TiTaNbIr (space group F-43m), (110) surface, 6.7 Å film
functional: HSE
remark: doubtful: it includes the strain energy of another functional's geometry
surface energy per unit area: 2.65 J m⁻²

SrRu2SiP (space group I4mm, tetragonal)
functional: GGA-PBEsol
DOS within ~0.4 eV of EF: 0.442 states/eV per atom

(11-20) Gd2CCl surface (space group R-3m, rhombohedral), 3.6 Å thick layer
functional: HSE
computed energy band gap: 0.00 eV

(001) perovskite CaCrO3 surface, 5.2 Å thick layer
functional: r²SCAN+rVV10
remark: not the ground state
electron affinity χ: 4.65 eV

(110) intermetallic Ti4CuZn surface (space group P4/mmm, tetragonal), 6.2 Å thick layer
functional: optPBE-vdW
workfunction: 4.19 eV

intermetallic Rh3Ni (space group Pmmm, orthorhombic)
functional: GGA-PBEsol
lattice constant a: 2.653 Å
lattice parameter b: 3.682 Å
c lattice constant: 5.244 Å
ρ_calc: 11.91 g/cm³
average nearest-neighbor distance ⟨dNN⟩: 2.587 Å
shortest interatomic distance: 2.560 Å

HgZnSe2 (space group P3m1), neutral Se vacancy (site 6 of 8), 48-atom cell, from the pure elements
functional: rev-vdW-DF2
remark: doubtful: it includes the strain energy of another functional's geometry
E_form: 1.56 eV

BaZrO3 (space group Imma), Sc substituting for Zr, 1 in 8
functional: OFR2
remark: doubtful: it includes the strain energy of another functional's geometry
ΔE_sub: 2.49 eV